First-principles data

[ωB97X-D3(BJ)] gas-phase transition state leading from RhCl(CO)2 and H2O to the oxidative-addition product RhH(OH)Cl(CO)2, via the spin-singlet route: r(O–H) for the bond being broken = 1.63 Å, MBO(O–H) for the breaking bond = 0.24, Rh-O distance (forming bond) = 1.98 Å, MBO of the forming Rh–O bond = 0.70, Rh-H distance (forming bond) = 1.54 Å, MBO of the forming Rh–H bond = 0.73
[ωB97X-D3(BJ)] gas-phase reaction CH3CH2SH + Si(O)(OSiH3)3 → CH2CH2SH + Si(OH)(OSiH3)3, second reactant: a molecular model of a non-bridging oxygen, which is an Si-O radical; surface modeled: silica: length of the newly formed O–H bond in the second product = 0.96 Å, BO_Mayer(O–H) of the new bond in product 2 = 0.93, Hirshfeld charge of the reaction-site O atom in the second product = -0.31 e
[ωB97X-D3(BJ)] gas-phase transition state leading from RhCl(CO) and H2O to the oxidative-addition product RhH(OH)Cl(CO), via the spin-singlet route: r(O–H) for the bond being broken = 1.53 Å, MBO(O–H) for the breaking bond = 0.27, Rh-O distance (forming bond) = 2.00 Å, MBO of the forming Rh–O bond = 0.66, Rh-H distance (forming bond) = 1.54 Å, MBO of the forming Rh–H bond = 0.70
[ωB97X-D3(BJ)] transition state of the gas-phase oxidative addition MoCp2 + CH3OH → MoH(CH3O)Cp2, on the triplet potential energy surface: r(O–H) for the bond being broken = 1.64 Å, MBO(O–H) for the breaking bond = 0.17, Mo-O distance (forming bond) = 2.60 Å, MBO of the forming Mo–O bond = 0.36, Mo-H distance (forming bond) = 1.69 Å, MBO of the forming Mo–H bond = 0.69
[ωB97X-D3(BJ)] the gas-phase abstraction SiH(N(CH3)2)3 + OH → Si(N(CH3)2)3 + H2O: length of the newly formed O–H bond in the second product = 0.96 Å, BO_Mayer(O–H) of the new bond in product 2 = 1.00, Hirshfeld charge at the O center of the second product = -0.33 e
[ωB97X-D3(BJ)] gas-phase reaction HN(CH3)2 + Si(O)(OSiH3)3 → CH3NHCH2 + Si(OH)(OSiH3)3, second reactant: a molecular model of a non-bridging oxygen, which is an Si-O radical; surface modeled: silica: length of the newly formed O–H bond in the second product = 0.96 Å, BO_Mayer(O–H) of the new bond in product 2 = 0.93, Hirshfeld charge of the reaction-site O atom in the second product = -0.31 e
[ωB97X-D3(BJ)] reactant complex (RC) of the oxidative addition NiCl2(g) + H2O(g) → NiH(OH)Cl2(g), triplet state: length of the O–H bond that is cleaved in the reaction = 0.97 Å, Mayer bond order (MBO) of the O–H bond cleaved during the reaction = 0.96, Ni–O distance (bond formed in the reaction) = 2.04 Å, bond order (Mayer) of the Ni–O bond formed on going from reactants to products = 0.36, Ni–H distance (bond formed in the reaction) = 2.55 Å, bond order (Mayer) of the Ni–H bond formed on going from reactants to products = 0.00
[ωB97X-D3(BJ)] gas-phase transition state leading from Ir(CH2CHCH2)(CO)3 and H2O to the oxidative-addition product IrH(CH2CHCH2)(OH)(CO)3, via the spin-singlet route: r(O–H) for the bond being broken = 1.40 Å, MBO(O–H) for the breaking bond = 0.37, Ir-O distance (forming bond) = 2.14 Å, MBO of the forming Ir–O bond = 0.49, Ir-H distance (forming bond) = 1.66 Å, MBO of the forming Ir–H bond = 0.54
[ωB97X-D3(BJ)] gas-phase reaction of NiCl2 with H2O giving the oxidative-addition product NiH(OH)Cl2 (remark: spin-contaminated; a species has a lower, rearranged form): distance in the product between the formerly bonded O and H atoms = 2.14 Å, Mayer bond index for the cleaved O-H bond in the product = 0.14, Ni–O internuclear separation for the product's new bond = 1.72 Å, MBO(Ni–O) for the new bond in the product = 1.05, Ni–H internuclear separation for the product's new bond = 1.40 Å, MBO(Ni–H) for the new bond in the product = 0.84
[ωB97X-D3(BJ)] gas-phase transition state leading from IrH(CO)3 and H2O to the oxidative-addition product IrH2(OH)(CO)3, via the spin-singlet route: r(O–H) for the bond being broken = 1.38 Å, MBO(O–H) for the breaking bond = 0.37, Ir-O distance (forming bond) = 2.16 Å, MBO of the forming Ir–O bond = 0.47, Ir-H distance (forming bond) = 1.67 Å, MBO of the forming Ir–H bond = 0.54
[ωB97X-D3(BJ)] the gas-phase oxidative addition Ru(C2H5)Cp(CO) + CH3OH → RuH(C2H5)(CH3O)Cp(CO) (remark: a species has a lower, rearranged form): distance in the product between the formerly bonded O and H atoms = 2.24 Å, Mayer bond index for the cleaved O-H bond in the product = 0.02, Ru–O internuclear separation for the product's new bond = 2.02 Å, MBO(Ru–O) for the new bond in the product = 0.73, Ru–H internuclear separation for the product's new bond = 1.58 Å, MBO(Ru–H) for the new bond in the product = 0.78
[ωB97X-D3(BJ)] gas-phase oxidative addition Pt(CH3)2(cod) + CH3OH → PtH(CH3O)(CH3)2(cod), cod: 1,5-cyclooctadiene (remark: the path may end in a higher isomer of the product): distance in the product between the formerly bonded O and H atoms = 3.67 Å, Mayer bond index for the cleaved O-H bond in the product = 0.06, Pt–O internuclear separation for the product's new bond = 2.11 Å, MBO(Pt–O) for the new bond in the product = 0.55, Pt–H internuclear separation for the product's new bond = 1.56 Å, MBO(Pt–H) for the new bond in the product = 0.84
[ωB97X-D3(BJ)] gas-phase oxidative addition Rh(C2H4)Cp + H2O → RhH(C2H4)Cp(OH): distance in the product between the formerly bonded O and H atoms = 2.38 Å, Mayer bond index for the cleaved O-H bond in the product = 0.02, Rh–O internuclear separation for the product's new bond = 2.00 Å, MBO(Rh–O) for the new bond in the product = 0.79, Rh–H internuclear separation for the product's new bond = 1.53 Å, MBO(Rh–H) for the new bond in the product = 0.83
[ωB97X-D3(BJ)] gaseous HOCl⁻, doublet, in loosely held pieces, anion of: hypochlorous acid: d(O–H) = 1.008 Å, d(O–Cl) = 3.053 Å, Cl–O–H valence angle = 0 °
[ωB97X-D3(BJ)] gas-phase transition state leading from Co(CH2CHCH2)(CO)2 and H2O to the oxidative-addition product CoH(CH2CHCH2)(OH)(CO)2, via the spin-singlet route: r(O–H) for the bond being broken = 1.56 Å, MBO(O–H) for the breaking bond = 0.24, Co-O distance (forming bond) = 1.95 Å, MBO of the forming Co–O bond = 0.70, Co-H distance (forming bond) = 1.46 Å, MBO of the forming Co–H bond = 0.61
[ωB97X-D3(BJ)] gas-phase reaction of RhCl(PF3)2 with H2O giving the oxidative-addition product RhH(OH)Cl(PF3)2 (remark: a species has a lower, rearranged form): distance in the product between the formerly bonded O and H atoms = 2.88 Å, Mayer bond index for the cleaved O-H bond in the product = 0.02, Rh–O internuclear separation for the product's new bond = 1.94 Å, MBO(Rh–O) for the new bond in the product = 0.87, Rh–H internuclear separation for the product's new bond = 1.51 Å, MBO(Rh–H) for the new bond in the product = 0.91
[ωB97X-D3(BJ)] gas-phase reaction SiCl3(CH2CH2CH3) + Si(O)(OSiH3)3 → SiCl3(CHCH2CH3) + Si(OH)(OSiH3)3, second reactant: a molecular model of a non-bridging oxygen, which is an Si-O radical; surface modeled: silica: length of the newly formed O–H bond in the second product = 0.96 Å, BO_Mayer(O–H) of the new bond in product 2 = 0.93, Hirshfeld charge of the reaction-site O atom in the second product = -0.31 e
[ωB97X-D3(BJ)] gas-phase CH3OH activation by Rh(acac) leading to the oxidative addition product RhH(CH3O)(acac), acac: acetylacetonate: distance in the product between the formerly bonded O and H atoms = 2.61 Å, Mayer bond index for the cleaved O-H bond in the product = 0.00, Rh–O internuclear separation for the product's new bond = 1.98 Å, MBO(Rh–O) for the new bond in the product = 0.69, Rh–H internuclear separation for the product's new bond = 1.49 Å, MBO(Rh–H) for the new bond in the product = 0.98
[ωB97X-D3(BJ)] reactant complex (RC) of the oxidative addition PtCl2(CO)(g) + H2O(g) → PtH(OH)Cl2(CO)(g), 2S+1 = 1: length of the O–H bond that is cleaved in the reaction = 0.97 Å, Mayer bond order (MBO) of the O–H bond cleaved during the reaction = 0.94, Pt–O distance (bond formed in the reaction) = 2.10 Å, bond order (Mayer) of the Pt–O bond formed on going from reactants to products = 0.39, Pt–H distance (bond formed in the reaction) = 2.61 Å, bond order (Mayer) of the Pt–H bond formed on going from reactants to products = 0.00
[ωB97X-D3(BJ)] transition state of the gas-phase oxidative addition IrCp(CO) + CH3OH → IrH(CH3O)Cp(CO), via the spin-singlet route: r(O–H) for the bond being broken = 1.32 Å, MBO(O–H) for the breaking bond = 0.37, Ir-O distance (forming bond) = 2.11 Å, MBO of the forming Ir–O bond = 0.45, Ir-H distance (forming bond) = 1.66 Å, MBO of the forming Ir–H bond = 0.58
[PBE0-D3(BJ)] gaseous SiCl3OH: O–H distance = 0.96 Å, Si–O distance = 1.62 Å, d_min(Si-Cl) = 2.020 Å, max. Si-Cl bond length = 2.03 Å
[ωB97X-D3(BJ)] the gas-phase oxidative addition Ir(acac)(CO) + CH3OH → IrH(CH3O)(acac)(CO), acac: acetylacetonate: distance in the product between the formerly bonded O and H atoms = 2.84 Å, Mayer bond index for the cleaved O-H bond in the product = 0.04, Ir–O internuclear separation for the product's new bond = 1.94 Å, MBO(Ir–O) for the new bond in the product = 0.85, Ir–H internuclear separation for the product's new bond = 1.53 Å, MBO(Ir–H) for the new bond in the product = 0.96
[ωB97X-D3(BJ)] gas-phase reaction of Ru(CO)4 with H2O giving the oxidative-addition product RuH(OH)(CO)4: distance in the product between the formerly bonded O and H atoms = 2.60 Å, Mayer bond index for the cleaved O-H bond in the product = 0.00, Ru–O internuclear separation for the product's new bond = 2.06 Å, MBO(Ru–O) for the new bond in the product = 0.81, Ru–H internuclear separation for the product's new bond = 1.62 Å, MBO(Ru–H) for the new bond in the product = 0.84
[ωB97X-D3(BJ)] the transition state of the gas-phase oxidative addition Pt(CH3)2(cod) + H2O → PtH(CH3)2(cod)(OH), singlet path; cod: 1,5-cyclooctadiene: r(O–H) for the bond being broken = 1.49 Å, MBO(O–H) for the breaking bond = 0.29, Pt-O distance (forming bond) = 2.17 Å, MBO of the forming Pt–O bond = 0.49, Pt-H distance (forming bond) = 1.57 Å, MBO of the forming Pt–H bond = 0.69